formula; space group; system; theory; remark; substitution energy [eV]
As3GaIn6Sb4; P1, triclinic; point defect P_As (next to 1 Ga and 3 In), 1 of 6 replaced; r²SCAN; -; 0.14
stannite Cu2CdSnS4; I-42m; Ge substituting for Cd, 1 in 4; r²SCAN; -; 1.99
BrPZn2; P-4m2, tetragonal; point defect Se_Br, 1 of 8 replaced; PET-OMat-S (machine-learned potential); -; 0.35
Cu2HfSe2Te; P-1; I substituting for Se (next to 3 Cu and 1 Hf), 1 in 8; rMS-RPBEl; doubtful: it includes the strain energy of another functional's geometry; 1.39